Calculated properties

compound	space group	theory	result
LiAlS2	I-42d, tetragonal	the study of doping limits (r2SCAN, against HSE06's band edges)	Fermi-level limit for hole doping, measured upward from the top of the valence band 0.83 eV; n-type dopability limit below the conduction-band minimum (CBM) 0.41 eV
Cd2SnGeP4	I-4	the study of doping limits (r2SCAN+rVV10, against HSE06's band edges)	Fermi-level limit for hole doping, measured upward from the top of the valence band 0.15 eV; n-type dopability limit below the conduction-band minimum (CBM) -0.05 eV
Sn2SeS	Pmn21	the study of doping limits (r2SCAN+rVV10, against HSE06's band edges)	Fermi-level limit for hole doping, measured upward from the top of the valence band -0.42 eV; n-type dopability limit below the conduction-band minimum (CBM) -0.01 eV
MgZnSn2As4	I-4, tetragonal	the study of doping limits (r2SCAN, against HSE06's band edges)	Fermi-level limit for hole doping, measured upward from the top of the valence band 0.27 eV; n-type dopability limit below the conduction-band minimum (CBM) -0.39 eV; max(n-type doping limit below CBM, p-type doping limit above VBM) 0.27 eV
CuMg2GaS4	I-42m, tetragonal	the study of doping limits (r2SCAN, against HSE06's band edges)	Fermi-level limit for hole doping, measured upward from the top of the valence band 0.74 eV; n-type dopability limit below the conduction-band minimum (CBM) 0.838 eV
Al2SeO6	Pnnm, orthorhombic	the study of doping limits (r2SCAN+rVV10, against HSE06's band edges)	Fermi-level limit for hole doping, measured upward from the top of the valence band 0.76 eV
ordered Cd0.2Zn0.8O	Cmc21, orthorhombic	the study of doping limits (r2SCAN, against HSE06's band edges)	Fermi-level limit for hole doping, measured upward from the top of the valence band 0.19 eV; n-type dopability limit below the conduction-band minimum (CBM) -1.50 eV
BiSiTe3	R-3	the study of doping limits (r2SCAN+rVV10, against HSE06's band edges)	Fermi-level limit for hole doping, measured upward from the top of the valence band -0.36 eV